First-principles data

| Crystal | Theory | Remark | Fragmentation energy at 0 K [eV] |
|---|---|---|---|
| gas-phase dissociation MoCp(allyl)⁻ → MoCp + allyl⁻ | ωB97M-V//ωB97X-D3(BJ) | not checked against measurements; a ground state's spin is unsure | 3.95 |
| gas-phase dissociation GeMe3Br⁻ (in loosely held pieces) → GeMe3⁻ + Br | ωB97M-V//ωB97X-D3(BJ) | not checked against measurements; the ion is at best metastable; a dipole-bound anion wouldn't show in this basis | 2.45 |
| unimolecular decomposition of the isolated InCl(OH₂) cation to InCl + H₂O⁺ | ωB97M-V//ωB97X-D3(BJ) | not checked against measurements | 4.28 |
| unimolecular decomposition of the isolated WF₂(NH₂) cation to WF₂ + NH₂⁺ | ωB97M-V//ωB97X-D3(BJ) | not checked against measurements; a ground state's spin is unsure | 6.99 |